When a vacancy–H defect pair (V<sub>In</sub>–H<sub>i</sub>) in c-diindium trioxide (charge -1, spin 1/2, on the In site with 6 O at a mean 2.19 Å, about C1 symmetry, nucleus: In with 6 O at 2.13 to 2.25 Å, 2.25 Å from the atom with the most spin) is calculated with hybrid DFT (HSE06) (remark: this charge is never the stable one; the isotropic part lacks core polarization), the principal ¹¹⁵In hyperfine coupling constant of smallest magnitude is -63.1 MHz, the intermediate-magnitude principal value of the ¹¹⁵In hyperfine tensor is -65.3 MHz and the largest-magnitude principal value of the ¹¹⁵In hyperfine tensor is -71.5 MHz.